r2SCAN gives Ba3Ge4 (Immm) a first-shell Ge bond distance (max.) of 2.589 Å.
r2SCAN gives Ge3Se8Sr2 (C2/m) (pressurized to 1 GPa) a first-shell Ge bond distance (max.) of 2.666 Å and a relative volume variation of -2.103 %.
HSE06 gives GePt4Si2SnZr4 (Pm) (uniaxial [001] strain of +1.2%) a first-shell Ge bond distance (max.) of 2.736 Å and a mean lateral strain ε_lat of -0.347 %.
r2SCAN predicts that CdCu2GeS2Te2 (Ama2) (+0.8% biaxial strain parallel to (100)) has a first-shell Ge bond distance (max.) of 2.607 Å and an out-of-plane strain ε⊥ for the (100) orientation of -0.640 %.
r2SCAN gives GeNi4Si3Zr3 (Imm2) (-3% biaxial strain parallel to (001)) a first-shell Ge bond distance (max.) of 2.771 Å and an out-of-plane strain ε⊥ for the (001) orientation of 2.205 %.
HSE06 predicts that Ag2BaGeSSe3 (Cm) (uniaxial [100] strain of -1.5%) has a first-shell Ge bond distance (max.) of 2.355 Å and a mean lateral strain ε_lat of 0.392 %.
r2SCAN predicts that Hf2TiNi4Ge4 (Immm) (+1.6% uniaxial strain along [010]) has a first-shell Ge bond distance (max.) of 2.833 Å and a mean lateral strain ε_lat of -0.415 %.
r2SCAN predicts that C54 Ge2Ti (Fddd) (uniaxial [100] strain of +1%) has a first-shell Ge bond distance (max.) of 2.937 Å and a mean lateral strain ε_lat of -0.135 %.
r2SCAN gives Ba3Ge3Pb2SbSr3 (C2) (-2% biaxial strain parallel to (010)) a first-shell Ge bond distance (max.) of 2.874 Å and an out-of-plane strain ε⊥ for the (010) orientation of 1.345 %.
r2SCAN predicts that GeSi7 (Cm) (-1.6% biaxial strain in the (010) plane) has a first-shell Ge bond distance (max.) of 2.376 Å and an out-of-plane strain ε⊥ for the (010) orientation of 0.808 %.
HSE06+D3 predicts that GeMgO3 (P21/m) (uniaxial [010] strain of -3%) has a first-shell Ge bond distance (max.) of 1.760 Å and a mean lateral strain ε_lat of 0.415 %.
r2SCAN gives Ge2HfNi (Pmn21) (+1.5% biaxial strain parallel to (100)) a first-shell Ge bond distance (max.) of 3.142 Å and an out-of-plane strain ε⊥ for the (100) orientation of -1.015 %.
PBEsol gives BaSrAl4Ge4 (Cmmm) a first-shell Ge bond distance (max.) of 2.604 Å.
r2SCAN gives GeSiTi2 (C2/m) (+1% biaxial strain parallel to (100)) a first-shell Ge bond distance (max.) of 3.157 Å.
r2SCAN gives C2Ge2Si3Sn (Cm) (pressurized to 3 GPa) a first-shell Ge bond distance (max.) of 2.732 Å and a relative volume variation of -2.813 %.
r2SCAN gives SnGe (C2/m) (-2.4% biaxial strain in the (010) plane) a first-shell Ge bond distance (max.) of 2.555 Å.
r2SCAN gives CGe2Si2 (Imm2) a first-shell Ge bond distance (max.) of 2.374 Å.
r2SCAN predicts that Ge3O8Sn (C2/m) (uniaxial [100] strain of +1%) has a first-shell Ge bond distance (max.) of 1.959 Å and a mean lateral strain ε_lat of -0.330 %.
r2SCAN gives CGeSi6 (Amm2) (uniaxial [001] strain of -1.5%) a first-shell Ge bond distance (max.) of 2.367 Å and a mean lateral strain ε_lat of 0.415 %.
HSE06 gives Ge2HfO8Ti (Imm2) (+1.5% biaxial strain parallel to (001)) a first-shell Ge bond distance (max.) of 2.046 Å and an out-of-plane strain ε⊥ for the (001) orientation of -0.928 %.
r2SCAN gives Ca2CuGe2 (C2/m) (uniaxial [100] strain of +1%) a first-shell Ge bond distance (max.) of 3.269 Å and a mean lateral strain ε_lat of -0.200 %.
r2SCAN predicts that Ge6Ta2Ti (C222) (uniaxial [001] strain of +2.4%) has a first-shell Ge bond distance (max.) of 2.892 Å and a mean lateral strain ε_lat of -0.427 %.
r2SCAN gives Ge4IrPd2 (P-1) (uniaxial [001] strain of +1%) a first-shell Ge bond distance (max.) of 2.654 Å and a mean lateral strain ε_lat of -0.513 %.
r2SCAN gives GeNi (C2/m) (+1% biaxial strain parallel to (001)) a first-shell Ge bond distance (max.) of 2.515 Å and an out-of-plane strain ε⊥ for the (001) orientation of -0.795 %.